Simulation summary

- Ba3Sr3SnGeO2 (space group R-3m): DFT (PBEsol) shear modulus (Hill average) 33.39 GPa, Young's modulus (Hill average) 80.45 GPa, elastic constant C11 90.52 GPa, elastic constant C12 22.84 GPa, elastic constant C13 23.39 GPa, elastic constant C33 88.37 GPa
- InMg<sub>2</sub>N (space group P6<sub>3</sub>/mmc, No. 194): PET-OMAD-S (machine-learned potential) shear modulus (Hill average) 31.27 GPa, Young's modulus (Hill average) 80.73 GPa, elastic constant C11 163.2 GPa, elastic constant C12 50.03 GPa, elastic constant C13 17.28 GPa, elastic constant C33 106.2 GPa
- F<sub>6</sub>Mn<sub>2</sub>Sn (space group P-31m, No. 162): DFT (PBEsol) shear modulus (Hill average) 19.73 GPa, Young's modulus (Hill average) 53.94 GPa, elastic constant C11 105.2 GPa, elastic constant C12 66.25 GPa, elastic constant C13 57.27 GPa, elastic constant C33 66.13 GPa
- Co3Ni2O8 (space group C2/m): MACE-MPA-0 (machine-learned potential) shear modulus (Hill average) 62.98 GPa, Young's modulus (Hill average) 166.1 GPa, Poisson's ratio (Hill average) 0.319, longitudinal speed of sound in a polycrystal 6.502 km/s, transverse speed of sound in a polycrystal 3.353 km/s, elastic Debye temperature 525.4 K
- As<sub>4</sub>CdPb<sub>2</sub>Zn (space group I-4, No. 82): PET-OMAD-S (machine-learned potential) shear modulus (Hill average) 20.29 GPa, Young's modulus (Hill average) 53.34 GPa, elastic constant C11 65.17 GPa, elastic constant C12 38.57 GPa, elastic constant C13 39.35 GPa, elastic constant C33 67.02 GPa
- Ni<sub>3</sub>PdSe<sub>8</sub>Sr<sub>4</sub> (space group C2/m, No. 12): SevenNet-0 (machine-learned potential) (remark: doubtful: it relaxed to a cell whose proportions differ from the given one's by over 8%) shear modulus (Hill average) 12.33 GPa, Young's modulus (Hill average) 32.74 GPa, highest zone-centre vibration of the computed cell 237.7 cm⁻¹, energy of mixing from SrPdSe2 and SrNiSe2 in the Cmcm structure 0.057 meV/atom, Poisson's ratio (Hill average) 0.328, longitudinal speed of sound in a polycrystal 3.067 km/s
- AsBi<sub>2</sub>Sb<sub>3</sub>Y<sub>6</sub> (space group C2, No. 5): SevenNet-l3i5 (machine-learned potential) shear modulus (Hill average) 26.86 GPa, Young's modulus (Hill average) 69.89 GPa, highest zone-centre vibration of the computed cell 156.4 cm⁻¹, energy of mixing from Y6AsSb5 and Y6AsBi5 in the C2/m structure 3.231 meV/atom, Poisson's ratio (Hill average) 0.301, longitudinal speed of sound in a polycrystal 3.820 km/s
- Y5Au4Al (space group P4/mmm): PET-OMat-S (machine-learned potential) shear modulus (Hill average) 27.40 GPa, Young's modulus (Hill average) 73.43 GPa, elastic constant C11 104.6 GPa, elastic constant C12 63.46 GPa, elastic constant C13 63.96 GPa, elastic constant C33 96.39 GPa
- CoIr<sub>2</sub>Zn (space group I-4m2, No. 119): PET-OMat-S (machine-learned potential) shear modulus (Hill average) 100.9 GPa, Young's modulus (Hill average) 264.8 GPa, elastic constant C11 314.4 GPa, elastic constant C12 187.6 GPa, elastic constant C13 190.3 GPa, elastic constant C33 353.7 GPa
- Ca<sub>3</sub>O<sub>8</sub>SrZn<sub>4</sub> (space group Pm, No. 6): rigid-ion Morse (force field) shear modulus (Hill average) 49.46 GPa, Young's modulus (Hill average) 123.7 GPa, highest zone-centre vibration of the computed cell 764.7 cm⁻¹, energy of mixing from SrZnO2 and CaZnO2 in the Pnma structure 14.27 meV/atom, Poisson's ratio (Hill average) 0.251, longitudinal speed of sound in a polycrystal 5.477 km/s
- BeTe<sub>8</sub>Zn<sub>7</sub> (space group Amm2, No. 38): MACE-MPA-0 (machine-learned potential) shear modulus (Hill average) 21.62 GPa, Young's modulus (Hill average) 56.46 GPa, Poisson's ratio (Hill average) 0.306
- Al<sub>12</sub>CoNi<sub>3</sub>Ta<sub>8</sub> (space group R-3m, No. 166): MACE-MPA-0 (machine-learned potential) shear modulus (Hill average) 110.0 GPa, Young's modulus (Hill average) 275.8 GPa, elastic constant C11 333.7 GPa, elastic constant C12 114.5 GPa, elastic constant C13 108.6 GPa, elastic constant C33 347.1 GPa
- CoCu<sub>6</sub>Ni (space group R3m, No. 160): PET-OMat-S (machine-learned potential) shear modulus (Hill average) 57.83 GPa, Young's modulus (Hill average) 154.3 GPa, elastic constant C11 259.3 GPa, elastic constant C12 116.4 GPa, elastic constant C13 94.48 GPa, elastic constant C33 268.4 GPa
- Cd<sub>3</sub>STe<sub>3</sub>Zn (space group R3m, No. 160): PET-OMat-S (machine-learned potential) shear modulus (Hill average) 15.34 GPa, Young's modulus (Hill average) 40.77 GPa, highest zone-centre vibration of the computed cell 233.1 cm⁻¹, energy of mixing from Cd4STe3 and Zn4STe3 in the P-43m structure 6.091 meV/atom, Poisson's ratio (Hill average) 0.329, longitudinal speed of sound in a polycrystal 3.361 km/s
- C<sub>3</sub>Ti<sub>2</sub>V (space group I4/mmm, No. 139): GFN1-xTB (tight binding) shear modulus (Hill average) 126.1 GPa, Young's modulus (Hill average) 325.8 GPa, elastic constant C11 427.8 GPa, elastic constant C12 193.8 GPa, elastic constant C13 162.9 GPa, elastic constant C33 454.0 GPa
- SrPb2F6 (space group Immm): SevenNet-l3i5+D3(BJ) (machine-learned potential) shear modulus (Hill average) 27.11 GPa, Young's modulus (Hill average) 71.26 GPa, Poisson's ratio (Hill average) 0.315, longitudinal speed of sound in a polycrystal 3.892 km/s, transverse speed of sound in a polycrystal 2.025 km/s, elastic Debye temperature 261.4 K
- Ga<sub>2</sub>MgSrZn (space group I-4m2, No. 119): PET-OMAD-S (machine-learned potential) shear modulus (Hill average) 28.16 GPa, Young's modulus (Hill average) 70.29 GPa, elastic constant C11 73.23 GPa, elastic constant C12 29.31 GPa, elastic constant C13 34.83 GPa, elastic constant C33 74.82 GPa
- Cu<sub>2</sub>FePt (space group I-4m2, No. 119): EAM (force field) shear modulus (Hill average) 43.12 GPa, Young's modulus (Hill average) 118.4 GPa, elastic constant C11 185.1 GPa, elastic constant C12 121.7 GPa, elastic constant C13 154.0 GPa, elastic constant C33 183.6 GPa
- Ga5PAs3Sb (space group R3m): PET-OMat-S (machine-learned potential) shear modulus (Hill average) 36.05 GPa, Young's modulus (Hill average) 89.45 GPa, elastic constant C11 109.4 GPa, elastic constant C12 33.50 GPa, elastic constant C13 27.78 GPa, elastic constant C33 120.5 GPa
- In<sub>2</sub>IrO<sub>6</sub> (space group P4<sub>2</sub>/mnm, No. 136): MACE-MPA-0 (machine-learned potential) shear modulus (Hill average) 52.11 GPa, Young's modulus (Hill average) 140.3 GPa, elastic constant C11 180.7 GPa, elastic constant C12 136.2 GPa, elastic constant C13 116.4 GPa, elastic constant C33 285.4 GPa
- V5Co (space group Cmmm): MEAM (force field) shear modulus (Hill average) 58.17 GPa, Young's modulus (Hill average) 155.7 GPa, Poisson's ratio (Hill average) 0.339, longitudinal speed of sound in a polycrystal 5.986 km/s, transverse speed of sound in a polycrystal 2.958 km/s, elastic Debye temperature 419.8 K
- C<sub>2</sub>FeSc<sub>2</sub> (space group C2/m, No. 12): SevenNet-l3i5 (machine-learned potential) shear modulus (Hill average) 60.78 GPa, Young's modulus (Hill average) 151.2 GPa, Poisson's ratio (Hill average) 0.244, longitudinal speed of sound in a polycrystal 6.497 km/s, transverse speed of sound in a polycrystal 3.781 km/s, elastic Debye temperature 527.6 K
- CsH<sub>4</sub>PdRb (space group P-4n2, No. 118): DFT (r2SCAN) shear modulus (Hill average) 5.32 GPa, Young's modulus (Hill average) 14.10 GPa, energy of mixing from Cs2PdH4 and Rb2PdH4 in the P42/mnm structure 7.047 meV/atom, Poisson's ratio (Hill average) 0.325, longitudinal speed of sound in a polycrystal 2.452 km/s, transverse speed of sound in a polycrystal 1.250 km/s
- ZnCd3SSeTe2 (space group Pm): Stillinger-Weber (force field) shear modulus (Hill average) 25.55 GPa, Young's modulus (Hill average) 65.87 GPa, highest zone-centre vibration of the computed cell 389.9 cm⁻¹, energy of mixing from Cd4SSeTe2 and Zn4SSeTe2 in the Amm2 structure 11.69 meV/atom, Poisson's ratio (Hill average) 0.289, longitudinal speed of sound in a polycrystal 3.923 km/s